| formula | space group | method | remark | highest optical phonon frequency at Γ [1/cm] |
|---|---|---|---|---|
| Pt2FeTi | I4/mmm | PBEsol | without LO-TO splitting | 254 |